Calculated properties

| formula | space group | method | m_h* (harmonic average over directions) [mₑ] |
|---|---|---|---|
| Bi2S3 (bismuth sulphide) | P2_1/c | DFT-LDA | 0.422 |
| MgSn2O3 | P4mm | r2SCAN+D3(BJ) | 0.881 |
| BaSrPt2O6 | P3m1 | r2SCAN meta-GGA | 2.339 |
| YAgSeTe | R-3m | GGA-PBEsol | 0.624 |